First-principles data

| Compound | Space group | System | Method | Remark | Result |
|---|---|---|---|---|---|
| Hf | P6₃/mmc, no. 194 | vacancy-mediated Cd diffusion, Hf-site substitutional–vacancy pair, vacancy also on the Hf site | PBEsol on r2SCAN geometries | the same calculation in r2SCAN missed its lab check on differences between solutes | intrinsic diffusion activation energy (equilibrium vacancies) 3.24 eV; Q at fixed vacancy concentration 0.89 eV |
| TaN | P-62m | Zr migration by the vacancy mechanism, on Ta's site, paired with a vacancy of Ta, rich limits set by the pure elements or spontaneous vacancies, ignoring other compounds | RPBE on r2SCAN geometries | the same calculation in r2SCAN missed its lab check; may not be converged with the cell's size; diffusion in real samples may be far faster | Ta-rich activation energy for diffusion via equilibrium vacancies 5.74 eV; N-rich activation energy for diffusion via equilibrium vacancies 3.78 eV |